Relaxed structures from a DFT study of the aqueous cleavage of the Si-Si bond of Si(OH)3-SiH3 (a cluster model of silicon) by HF2⁻; 3 further explicit waters

They can include metastable forms and fragments. Learned potentials proposed many of the starting structures.

An intermediate (2 F, 13 H, 6 O and 2 Si atoms, charge -1, singlet), relaxed in B3LYP-D4 in a continuum of water:
23
pbc="F F F"
O 1.069 -1.392 -2.071
Si 0.926 -1.342 -0.402
O -0.63 -1.377 0.25
O 0.79 0.499 -0.569
Si 2.798 -1.161 1.007
F 1.064 -3.079 -0.273
F 0.403 1.795 1.405
O -2.132 2.268 1.6
O -2.722 0.353 -0.306
O -1.118 1.34 -2.261
H 1.167 -2.291 -2.417
H -0.924 -2.268 0.492
H 0.141 0.834 -1.253
H 3.259 0.226 1.292
H 2.529 -1.813 2.321
H 3.953 -1.887 0.403
H 0.622 1.075 0.327
H -1.146 2.101 1.579
H -2.414 2.022 2.494
H -2.611 1.038 0.397
H -2.023 -0.309 -0.095
H -1.825 1.061 -1.619
H -1.178 2.307 -2.302
